Calculated properties

Formula & Space group & System & Functional & Remark & Result \\
\hline
Sr4Fe4O11 & Cmmm & - & r²SCAN+U & - & E_form -2.3 eV atom⁻¹ \\
Pr23Os7Tl4 & P63mc & - & r²SCAN & - & average volume per atom 30 Å³ per atom \\
Ca3Au7Sn2Ge2 & Imm2 & - & r²SCAN & - & G-modulus 26 GPa; E-modulus 72 GPa \\
Ca2FeOsO6 & P21 & - & r²SCAN+U & - & B_0 171 GPa \\
Ga4Al2Sb5As & P3m1 & - & r²SCAN+rVV10 & - & E_form -0.2 eV atom⁻¹ \\
CuNi3O7 & P-1 & - & HSE & - & computed minimum direct band gap 0.21 eV \\
Y3InO4Br2 & P4/mmm & gap: G0W0 & the Bethe-Salpeter equation (on r²SCAN's bands) & - & BSE-calculated electron–hole binding energy of the lowest-lying spin-singlet exciton 0.228 eV; splitting between the lowest singlet and the first non-dark singlet 228 meV; singlet–triplet energy gap ΔE_ST 0.200 meV \\
Nb2Ni & Fmmm & (117) surface plane, non-spin-polarized & r²SCAN & - & work function Φ 4.0 eV \\
MgMo2B2 & P4/mbm & - & r²SCAN & - & average volume per atom 11 Å³ per atom \\
BiAl2SbP2TeS8 & P1 & - & HSE & - & computed energy band gap 0.5 eV \\
K3TlZn2Si2Te8 & P222 & temperature: 300 & Boltzmann equation in r²SCAN & - & average lattice thermal conductivity at 300 K (r2SCAN) 0.42 W m-1 K-1; smallest principal value of the lattice thermal conductivity tensor at 300 K from the Boltzmann transport equation with r²SCAN 0.22 W m-1 K-1; lattice thermal conductivity anisotropy ratio κ_max/κ_min at 300 K (BTE, r2SCAN) 3.58; mean phonon Γ/ω at 300 K (r2SCAN BTE) 5.73 %; coherence fraction κ_C/(κ_P + κ_C) at 300 K from r2SCAN BTE calculations 28.64 % \\
alpha-stannous tungstate & - & - & HSE & - & net magnetic moment μ 0.0 Bohr magnetons per atom \\
Sn3Ge & I-42d & - & r²SCAN & - & E_form 0.0 eV atom⁻¹ \\
ZnGa2GeN4 & I-42m & temperature: 300, grain: 20 & HSE & - & κ_L along c at 300 K (HSE06, phonon BTE) 92.76 W m-1 K-1 \\
Ru2TaIn & Fm-3m & temperature: 300, grain: 20 & r²SCAN+rVV10 & without scattering by electrons & lattice contribution to the thermal conductivity at 300 K, maximized over direction (Boltzmann equation, r2SCAN functional) 24.19 W m-1 K-1; isotope-pure κ_ph at T = 300 K, averaged over directions (BTE, r2SCAN) 26.11 W m-1 K-1; lattice thermal conductivity along the a axis at 300 K from the Boltzmann transport equation with r2SCAN 24.19 W m-1 K-1; lattice thermal cond. κ_latt ∥ b (T = 300 K, r2SCAN, Boltzmann eq.) 24.19 W m-1 K-1; lattice thermal conductivity along the c axis at 300 K (BTE, r2SCAN) 24.19 W m-1 K-1 \\
In5AsSe6 & C2 & - & r²SCAN+rVV10 & - & B_0 31 GPa \\